Simulation summary

Si [Fd-3m], cleavage through a sheet of P on Si sites in the (111) plane, 3.9 P per nm² or 1 per 2 primitive cells of the plane, neutral cell, cut between atomic planes 2.36 Å apart, with P in the crystal before cleaving; DFT (r2SCAN) (remark: estimated from the stress that remains); out-of-plane expansion at the sheet -0.16 Å
Cu [Fm-3m], cleavage through a sheet of Ge on Cu sites in the (111) plane, 4.52 Ge per nm² or 1 per 4 primitive cells of the plane, neutral cell, cut between atomic planes 2.06 Å apart, with Ge in the crystal before cleaving; DFT (r2SCAN) (remark: estimated from the stress that remains); out-of-plane expansion at the sheet 0.07 Å